Simulation summary

Ni3Ir on amorphous Al2O3; r2SCAN with HSE06 band edges (remark: a learned potential made the glass; doubtful); hole barrier: 3.93 eV
BaO2(001) (I4/mmm)/Ga2O3(100) (C2/m) junction; r2SCAN+rVV10; work of separation: 0.486 J/m²; shortest distance across: 2.22 Å; interface dipole: -0.702 eV
Cs2PbCl6(111) (Fm-3m) on top of GeSb2Te4(0001) (R-3m); r2SCAN+rVV10 with HSE06 band edges; valence offset (film less substrate): -2.41 eV; conduction offset (film less substrate): -0.219 eV
P21/c La2SiO5(100) on I41/a AgTcO4(112); r2SCAN+rVV10 with HSE06 band edges; valence offset (film less substrate): -0.418 eV; conduction offset (film less substrate): 3.31 eV
ZrSeS on WSeS; r2SCAN+rVV10 with HSE06 band edges (remark: this method failed a lab check: barrier for holes); hole barrier from the lower sheet into the upper: 0.330 eV
Ag3Pt deposited on amorphous ZrO2; r2SCAN with HSE06 band edges (remark: a learned potential made the glass; doubtful); hole barrier: 3.64 eV
Ag(001)/SrO-terminated SrTiO3(001) interface; r2SCAN+rVV10 with HSE06 band edges; electron barrier: 1.33 eV
Nb3Si2(100) (P4/mbm)/Cu(110) (Fm-3m) junction, lattice match 3; r2SCAN+rVV10; work of separation: 3.93 J/m²; shortest distance across: 2.24 Å; contact potential: -1.09 eV
La3TaO7(110) (Cmcm) on top of BeTe(111)B (F-43m), lattice match 2; r2SCAN+rVV10 with HSE06 band edges; valence offset (film less substrate): -2.64 eV; conduction offset (film less substrate): -0.0916 eV
I41/amd HfSiO4(110) on Fm-3m CrN(100); r2SCAN+rVV10; work of separation: 1.10 J/m²; shortest distance across: 1.90 Å; interface dipole: 1.06 eV
Ag/CdSe(10-10) stack; r2SCAN; interface energy: 0.387 J/m²
Pd(111)/ZnTiO3(10−14) interface; r2SCAN+rVV10; spacing: 1.47 Å